Simulation summary

When cadmium aluminum oxide (CdAl4O7) (No. 15) (+1.2% uniaxial strain along [100]) is calculated with PBE0@PBE, the calculated bandgap energy is 5.6 eV.